Simulation summary

HSE12s run on tetragonal LaMo₂Si₂C in #123 finished: min. optical phonon freq. at Γ (imag. as negative) = 132.8 cm⁻¹
GGA-PBEsol run on orthorhombic Cs₂PdS₂ in #71 finished: min. optical phonon freq. at Γ (imag. as negative) = 46.79 cm⁻¹, average high-frequency dielectric constant = 6.165, long-wavelength index of refraction (isotropic average) = 2.483
rVV10+SOC run on trigonal RaMgPH in #156, +1% biaxial strain in the (0001) plane, other dimensions held finished: min. optical phonon freq. at Γ (imag. as negative) = 115.6 cm⁻¹
GGA-PBEsol run on rhombohedral V₄Cr in #166, at 12 GPa finished: min. optical phonon freq. at Γ (imag. as negative) = 236.7 cm⁻¹
GGA-PBEsol run on orthorhombic Mg₄SnS₃Se₂ in #44 finished: min. optical phonon freq. at Γ (imag. as negative) = 69.55 cm⁻¹
GGA-PBEsol run on orthorhombic TiW₃ in #71, on the lattice of TiCr3 finished: min. optical phonon freq. at Γ (imag. as negative) = 189.8 cm⁻¹
LDA run on cubic Cu₃In in #221 finished: min. optical phonon freq. at Γ (imag. as negative) = 118.0 cm⁻¹
r2SCAN+rVV10 run on monoclinic ZrIr₂SSe₅ in #8, at 1.5 GPa finished: min. optical phonon freq. at Γ (imag. as negative) = 72.56 cm⁻¹
LDA run on rhombohedral BaPdLi₂ in #166 finished: min. optical phonon freq. at Γ (imag. as negative) = -40.12 cm⁻¹
HSE06 run on tetragonal Mg₄CuGa in #97 finished: min. optical phonon freq. at Γ (imag. as negative) = 117.1 cm⁻¹
PET-OMat-S+D3(BJ) (machine-learned potential) run on monoclinic Ga₂AlTe₃ in #12, +1.2% uniaxial strain along [010] finished: min. optical phonon freq. at Γ (imag. as negative) = 38.14 cm⁻¹
GGA-PBEsol run on TiNi2 in Cmcm, +2% uniaxial strain along [010], other dimensions held finished: min. optical phonon freq. at Γ (imag. as negative) = 120.4 cm⁻¹